## monoclinic NaCuF5 (C2/c, no. 15)
DFT (r2SCAN) results
largest sphere-integrated spin magnetisation: 0.41 μB
mean spin-splitting energy over the uppermost 1 eV of the occupied bands: 0.012 eV
average spin splitting in the lowest 1 eV of unoccupied states: 0.029 eV
energy of the most stable non-altermagnetic spin configuration with respect to the most stable altermagnetic one: -0.1 meV per magnetic atom